DFT results

compound	symmetry	case	functional	remark	result
PtAl	P213	freestanding 3.1-nm-thick (110)-oriented thin film, 54 atomic planes, top and bottom Al-terminated, each 0.65 Å from the next Al/Pt plane as cut, 300 K, [001] transport direction, from projections on atom-centered spheres	r2SCAN	-	ballistic conductance projected onto layer 7 from the top (Al), normalised to the total 0.4 %; relative contribution of atomic layer 8 from the top (aluminum and platinum) to the ballistic conductance 3.3 %; ballistic conductance projected onto layer 9 from the top (Pt), normalised to the total 3.4 %; ballistic conductance projected onto layer 10 from the top (Pt), normalised to the total 3.1 %; relative contribution of atomic layer 11 from the top (aluminum and platinum) to the ballistic conductance 2.8 %; ballistic conductance projected onto layer 12 from the top (Al), normalised to the total 0.3 %
4H-SiC (P63mc) with a substitutional Ti concentration of 1.3×10²¹/cm³ (2.78% of C lattice sites)	-	ordered neutral k-site dopants, 4 Si neighbors, undoped-host lattice (r2SCAN), site sym. m, w/o SOC	LAK on r2SCAN geometries	not checked against measurements; the conduction band edge is ill-defined	conduction band edge shift ΔEc on doping (lowest split level) -1.141 eV; fraction of conduction-band-edge spectral weight in the lowest of the split levels 11 %; dopant-induced shift of the second-lowest CBM sublevel -0.122 eV; spectral weight of the second-lowest level of the split conduction band edge 34 %; shift ΔE of the third-lowest CBM-derived level upon doping 0.061 eV; spectral weight of the third-lowest level into which the conduction band edge splits 12 %